We ran r²SCAN on ordered Mg<sub>0.5</sub>Zn<sub>0.5</sub>O in R-3m, no. 166 and found that its V/N is 10 Å3/atom.
When Mg<sub>3</sub>Te<sub>2</sub>I<sub>2</sub> in P-3m1, no. 164 is calculated with r²SCAN, the shear elastic modulus is 11 GPa and the Young's modulus of elasticity is 27 GPa.
When TaCa<sub>2</sub>SbO<sub>7</sub> in C2/m, no. 12 is calculated with r²SCAN, the magnetic moment is 0.0 μB/atom.
When the (021) facet of Pt<sub>3</sub>Ba<sub>2</sub> in Cmce, no. 64 is calculated with r²SCAN+rVV10, the surface energy σ is 0.9 J/m2.
We ran r²SCAN+rVV10 on BiLu<sub>3</sub>Rb<sub>4</sub>O<sub>8</sub> in P6<sub>3</sub>/mmc, no. 194 and found that its enthalpy of formation is -2.6 eV per atom.
We ran HSE06 on Ge<sub>2</sub>Sb<sub>2</sub>O<sub>9</sub> in C2/c, no. 15 and found that its calculated minimum direct band gap is 2.76 eV.
When CrTlTe<sub>2</sub> in R-3m, no. 166 is calculated with r²SCAN+rVV10, the enthalpy of formation is -0.4 eV per atom.
We ran HSE06 on GdBi15O16(SO3)8 in P1 and found that its calculated electronic band gap is 3.8 eV.